Calculated properties

ordered Mg$_{0.5}$Zn$_{0.5}$O (No. 10), selenium-for-oxygen substitution (next to 4 Mg and 2 Zn), 1 in every 16 substituted / hybrid DFT (HSE06) / substitutional energy 6.05 eV
Ag$_2$CdSnS$_2$Se$_2$ (No. 42), oxygen-for-sulfur substitution, 1 in every 8 substituted / DFT (LDA) (remark: doubtful: it includes the strain energy of another functional's geometry) / substitutional energy -0.77 eV
CsKSb$_3$ (No. 69), rubidium-for-potassium substitution, 1 in every 6 substituted / OFR2 (remark: doubtful: it includes the strain energy of another functional's geometry) / substitutional energy -0.03 eV
Hf$_2$B$_3$ (No. 63), aluminum-for-boron substitution (site 3 of 3), 1 in every 30 substituted / hybrid DFT (HSE06) (remark: doubtful: it includes the strain energy of another functional's geometry) / substitutional energy 2.46 eV
ordered Ga$_{0.6}$Al$_{0.4}$P (No. 5), tin-for-phosphorus substitution (site 3 of 3), 1 in every 15 substituted / r²SCAN+SOC / substitutional energy 2.83 eV
filled skutterudite ThPt$_4$Ge$_{12}$, zinc-for-platinum substitution, 1 in every 8 substituted / hybrid DFT (HSE06) / substitutional energy 2.20 eV
Cr$_3$MnGa$_2$ (No. 99), aluminum-for-gallium substitution (next to 6 Cr, 4 Ga and 4 Mn), 1 in every 8 substituted / DFT (r2SCAN) / substitutional energy -0.40 eV
gamma-GaSe (R3m), Te substituting for Se (site 2 of 2), 1 in 14 / rev-vdW-DF2 / substitutional energy 0.57 eV
Nb$_4$ZnAlC$_2$ (No. 187), phosphorus-for-carbon substitution, 1 in every 8 substituted / SevenNet-0 (machine-learned potential) / substitutional energy 0.72 eV
Mg$_4$IrZn (No. 87), rhodium-for-iridium substitution, 1 in every 10 substituted / DFT (r2SCAN) / substitutional energy -0.04 eV
chalcopyrite CuInSe2 (I-42d), Hg substituting for Cu, 1 in 8 / PET-OMAD-S (machine-learned potential) / substitutional energy 0.49 eV
Cs$_2$SnSb$_2$ (No. 15), bismuth-for-antimony substitution, 1 in every 12 substituted / r²SCAN+rVV10 (remark: doubtful: it includes the strain energy of another functional's geometry) / substitutional energy 0.22 eV